hydroxylated monoclinic ZrO2(-111), with 4.5 bridging OH per nm², reaction butanal → C4H7O* + H* (as an enolate), 1.33 nm² cell by r2SCAN+rVV10 → Bader charge of the reacting Zr atom at the transition state 2.71 e, Bader charge of the reacting C atom at the transition state -0.16 e, Bader charge of the reacting H atom at the transition state 0.43 e